First-principles data

At the TM level, Cd₈PS₅Te₂ (space group P4̄2m, No. 111) (far pair) (remark: doubtful: it includes the strain energy of another functional's geometry) shows a pair binding energy (negative = bound) of 0.095 eV. At the PBE0 level, BaSrTiSe₄ (space group P2₁/m, No. 11) shows a calculated largest gap near EF of 3.259 eV and a calculated energy gap between occupied and unoccupied states of 3.259 eV. According to PBEsol, a neutral Pd monovacancy (site 5 of 5) in ZrTiPd₁₄ (space group P4/mmm, No. 123) (32-atom cell) has an electronic density of states near the Fermi level (within about 0.4 eV) of 0.944 states/eV per atom. According to r²SCAN, K at the Sr position in SrH₂O₂ (space group Pnma, No. 62) (1 in 8) has a cell parameter a of 9.915 Å, a unit cell dimension b of 3.919 Å, a c lattice constant of 6.053 Å, an average distance from the dopant site to its 11 nearest neighbors of 2.747 Å and a relative change in volume per atom of 1.125 %. At the HSE06 level, a slab model of the (110) surface of Zr₃Se (about 8 Å thick, with Ti for the outermost Zr) (remark: doubtful) shows an E_vac − EF of 3.2 eV. According to r2SCAN+D3(BJ), Mg at the Cu position in SrCuO₂ (space group Cmcm, No. 63) (1 in 8) has an electronic density of states near the Fermi level (within about 0.4 eV) of 0.208 states/eV per atom. At the HSE06 level, In at the Zn position (site 5 of 5) in Mg₂Zn₅S₆Se (space group R3m, No. 160) (1 in 15) shows a calculated largest gap near EF of 1.879 eV and a calculated energy gap between occupied and unoccupied states of 0.000 eV. According to rev-vdW-DF2, a freestanding sheet of germanium(II) iodide (GeI₂) (space group P3̄m1, No. 164) (2 layers) has an avg. NN distance rNN of 3.017 Å, a z_max − z_min of the atomic positions of 10.50 Å and a mean interlayer d-spacing of 6.969 Å. At the r²SCAN level, a sheet of HfS2Cl2 shows an electron affinity of 4.2 eV. According to r2SCAN+D3(BJ), In₉Ga₃SbSe₁₁ (space group P3, No. 143) (far pair) has a shortest Sb···Sb pair distance d_min of 6.216 Å. At the G0W0+BSE level, a freestanding sheet of CoSI (space group C2/m, No. 12) (1 layer) shows a binding energy Eb of the lowest-energy direct exciton of 0.409 eV and a lowest bright exciton energy of 1.058 eV. According to HSE12s, the (110) surface of ZrCo2Al (space group Fm-3m) (10.6 Å film) (remark: doubtful) has an E_vac − EF of 3.9 eV.